DFT results

formula & space group & theory & calculated energy band gap [eV] \\
\hline
monoclinic CsVAs$_2$O$_7$ & C2, monoclinic & CAM-B3LYP & 6.89 \\